Computed values

Cu3Au-type RhMn3 was studied in DFT (r2SCAN), where its colour parameter L* equals 81, its a* value equals -1, its CIELAB yellow-blue coordinate b* equals 2 and its CIE 1976 a,b chroma equals 2.